Calculated properties

formula	method	remark	reaction threshold energy from thermochemistry at 0 K [eV]
the gas-phase dissociative ionization e⁻ + Ru(allyl)Br(CO)3 → Ru(allyl)Br(CO)2 + CO⁺ + 2 e⁻	PBE0-D3(BJ)//ωB97X-D3(BJ)	not checked against measurements	15.55